First-principles data

Ba₂VO₄ (I4/mmm, no. 139), +1% biaxial strain in the (100) plane
functional: DFT-PBEsol
electronic density of states near the Fermi level (within about 0.2 eV): 0.397 states/eV per atom
spin polarization ratio near the Fermi energy: 83.11 %
maximum spin magnetic moment on a single atom: 0.619 μ_B
strain energy per atom: 1.801 meV per atom
average in-plane normal stress (+ tensile, − compressive): 1.938 GPa

TiNbRu₂ (Fm3̄m, no. 225)
functional: optB88-vdW
remark: doubtful
electronic density of states near the Fermi level (within about 0.2 eV): 0.948 states/eV per atom

RuW₃CN₃ (Amm2, no. 38)
functional: DFT-r2SCAN
formation energy per atom: -0.05 eV/atom

BaZn₂As₂ (P4/mmm, no. 123)
functional: DFT-r2SCAN
intraband plasma frequency ωp (isotropic average): 4.544 eV
free-carrier plasma energy in the ab plane: 3.054 eV
Drude plasma energy ħω_p along the c axis: 6.579 eV
mean ρ0 × λ over crystal directions: 21.74 10⁻¹⁶ Ω m²
resistivity–mean free path product in the basal plane: 37.19 10⁻¹⁶ Ω m²
(ρλ)_c: 11.88 10⁻¹⁶ Ω m²